- ordered Ba0.5Ca0.5Si2(110) surface [No. 20], 19.5 Å thick film: DFT-PBEsol surface energy per unit area 0.76 J m-2
- ordered MgSn0.5Si0.5N2(100) surface [No. 82], 4.7 Å thick film: optB88-vdW (remark: doubtful: it includes the strain energy of another functional's geometry) surface energy per unit area 1.72 J m-2
- FeNi(11-20) surface [No. 166], 6.2 Å thick film: EAM (force field) surface energy per unit area 1.86 J m-2
- ordered Hg0.5Zn0.5Te(11-20) surface [No. 160], 9.1 Å thick film: DFT-PBE surface energy per unit area 0.13 J m-2
- B2NP [R3m], (11-20) surface, 8.7 Å film: DFT-PBEsol surface energy per unit area 0.64 J m-2
- WIrO4 [Cmmm], (100) surface, 6.6 Å film: DFT-r2SCAN (remark: doubtful: it includes the strain energy of another functional's geometry) surface energy per unit area 1.74 J m-2
- GeSnW(100) surface [No. 12], 8.6 Å thick film: PET-OMAD-S (machine-learned potential) surface energy per unit area 1.15 J m-2
- Fe(110) surface [No. 225], 10.8 Å thick film: DFT (LDA) (remark: doubtful: it includes the strain energy of another functional's geometry) surface energy per unit area 3.88 J m-2; vs experimental value: Fe (Im-3m): mean surface energy 1.95 J/m²
- TiVO4 [P-421m], (100) surface, 6.8 Å film: DFT-PBEsol surface energy per unit area 0.79 J m-2
- InGaAlP3 [Cm], (010) surface, 8.0 Å film: PET-OMat-S (machine-learned potential) surface energy per unit area 0.71 J m-2
- wurtzite InP(10-10) surface, 3.6 Å thick film: PBE+D3 surface energy per unit area 0.55 J m-2; vs experimental value: InP (F-43m): surface energy 0.86 J/m² ((110) face, fracture surface energy)
- CSi9(100) surface [No. 44], 3.7 Å thick film: MACE-MPA-0 (machine-learned potential) surface energy per unit area 0.97 J m-2